- β-Si3N4 (P6_3/m), C dopant on a Si site next to an interstitial H atom, charge 0, spin 1/2, about Cs symmetry, nucleus: N with 1 C at 1.44 Å and 2 Si at 1.77 Å, 1.44 Å from the atom with the most spin: r2SCAN on HSE06 geometries (remark: this charge is never the stable one) net spin on the atom (in its Voronoi cell) 0.076 electrons
- 4H-SiC (P6_3mc), Mg dopant on a Si site next to a C-site vacancy, 4H polytype, charge +1, spin 1/2, on the hexagonal site of Si and the quasi-cubic site of C, about C1 symmetry, nucleus: Si with 4 C at 1.86 to 1.89 Å, 1.86 Å from the atom with the most spin: DD-PBE0 on HSE06 geometries net spin on the atom (in its Voronoi cell) 0.002 electrons
- zinc-blende SiGe, Ge-site vacancy, an ordered alloy, charge -3, spin 1/2, about C2v symmetry, nucleus: Ge with 4 Si at 2.41 to 2.46 Å, 4.35 Å from the atom with the most spin, mean of 4 alike: HSE (remark: a lower, rearranged state exists; the state is in doubt) net spin on the atom (in its Voronoi cell) 0.012 electrons, net s spin on the atom (in its PAW sphere) 0.002 electrons, net p spin on the atom (in its PAW sphere) 0.007 electrons
- diamond cubic Si (Fd-3m), Pd on Si's site next to interstitial H, charge 0, spin 1/2, about C1 symmetry, nucleus: Si with 1 H at 1.70 Å, 3 Si at 2.32 to 2.37 Å and 1 Pd at 2.44 Å, 4.04 Å from the atom with the most spin: PBEsol on HSE06 geometries net spin on the atom (in its Voronoi cell) 0.074 electrons